crystal & case & functional & remark & calculated thin-slab bandgap (before the etch step, surface states included) [eV] & pre-reaction highest occupied energy level of the slab with respect to vacuum [eV] & E$_{LUMO}$ (slab, before reaction, vs. vacuum) [eV] & calculated electronic band gap of the thin slab in the transition structure, with surface states included [eV] & calculated electronic band gap of the product-adsorbed thin slab, with surface states included [eV] \\
\hline
SiO$_{2}$ (amorphous, OH surface density 4.1/nm²) & etch step (*O)3SiF + CF4(g) → (*O)2SiF2 + *OCF3 (CF4 breaking the Si-O back bond), fourfold-coordinated Si, initially 1.58 Å from F and 1.60/1.61/1.63 Å from its O neighbors, 1.63 Å bond dissociates, 1.45 nm² simulation cell & HSE06-D3(BJ)//r2SCAN+rVV10 & one patch of a glass that a learned potential made; one site of one small amorphous model; the reference surface relaxed to a lower form; the surface is metastable, as it has a lower form & 7.36 & -9.27 & -1.91 & 3.15 & 7.35 \\